| formula | system | functional | remark | core-level In 3d binding-energy shift (relative to its element's mean in the defect-free film) [eV] |
|---|---|---|---|---|
| amorphous InGaZnO4 of low density (5.53 g/cm³) | In atom (neighbours O at 1.97, 2.01, 2.07 and 2.20 Å; nearest metal Ga at 2.75 Å; 3.32 Å from the defect) at an O vacancy (charge +2; the missing O was bonded to 2 In and 1 Zn; nearest metals Zn at 2.8 Å, In at 2.9 Å, Zn at 3.2 Å, In at 3.3 Å and Ga at 3.6 Å) | r²SCAN ΔSCF | not checked against measurements; a learned potential made the glass; without the cell's charged background, about 0.2 eV higher per unit of positive charge | 0.20 |